Within DFT (r2SCAN), UBa$_{2}$O$_{5}$ (C2/c, no. 15) is found to have a net moment of 0.00 μB per atom.
Within r²SCAN+rVV10, lead bromide (PbBr$_{2}$) (Pnnm, no. 58) is found to have a net moment of 0.00 μB per atom.